Simulation summary

## wurtzite ZnS (space group P63mc), (10-10) surface, 6.6 Å film
WC results
electron affinity: 3.4 eV
experiment: ZnS (zincblende, F-43m): electron affinity 3.9 eV

## GaS (space group R3m), nanosheet, 1 monolayer
PBE+D3(BJ) results
electron affinity: 3.7 eV

## Sn$_{2}$ZrS$_{6}$, nanosheet
r2SCAN meta-GGA results
electron affinity: 5.6 eV

## alpha-Al$_{2}$O$_{3}$, (0001) surface plane, 6.6 Å thick film
r2SCAN+D4 results
electron affinity: 1.5 eV
experiment: Al2O3 (amorphous): electron affinity 3 eV

## MgZnO2 (space group R3m), (11-20) surface, 9.8 Å film
GGA-PBE results
electron affinity: 3.7 eV

## In$_{4}$TeSe$_{2}$S (space group Cm), nanosheet, 1 monolayer
r2SCAN+D3(BJ) results
remark: doubtful
electron affinity: 4.1 eV

## GaSr$_{3}$N$_{3}$ (space group P6$_{3}$/m), (0001) surface plane, 8.1 Å thick film
GGA-PBE results
electron affinity: 2.6 eV

## La$_{2}$SO$_{6}$ (space group C2/c), (001) surface plane, 4.0 Å thick film
GGA-PBEsol results
electron affinity: 1.1 eV

## MoSSe (space group P-3m1), sheet, 2 layers
rVV10 results
electron affinity: 4.7 eV

## RbNaTiF6 (space group F-43m), (110) surface, 12.0 Å film
GGA-PBEsol results
electron affinity: 4.0 eV

## Si$_{5}$GeP$_{6}$, nanosheet
r2SCAN meta-GGA results
remark: doubtful: the result may have an error that comes from the set-up or the analysis
electron affinity: 3.9 eV

## LuLaO$_{3}$ (space group P3m1), (11-20) surface plane, 3.8 Å thick film
PBE+D3 results
electron affinity: 1.6 eV

## Sc2AlN3 (space group P-3m1), (10-10) surface, 13.4 Å film
GGA-PBEsol results
electron affinity: 3.1 eV

## SnP (space group P-3m1), (11-20) surface plane, 4.2 Å thick film
BLYP results
electron affinity: 4.1 eV

## GeSi$_{5}$ (space group Imm2), (010) surface plane, 11.7 Å film with H-terminated surfaces
GGA-PBE results
electron affinity: 3.6 eV

## Ga2AlSb3 (space group P3m1), (11-20) surface, 4.3 Å film
DFT-LDA results
electron affinity: 4.0 eV